First-principles data

| formula | space group | functional | E_form [eV atom⁻¹] |
|---|---|---|---|
| CaIn2Po4 | I422 | PBEsol | -0.44 |